stannite Cu2ZnGeTe4, Sn_Zn center, 1-in-4 replacement by HSE06 (remark: doubtful: it includes the strain energy of another functional's geometry) => substitution energy 1.75 eV
diamond (carbon) by PBEsol => median energy of the optical transitions 11.17 eV